Simulation summary

r²SCAN with spin–orbit coupling predicts that hexagonal Sn5InFe3 (space group P6/mmm) has a magnetic anisotropy constant of -0.71 MJ/m³, a magnetic anisotropy energy of -0.30 meV per magnetic atom and a spin magnetisation of 0.43 T.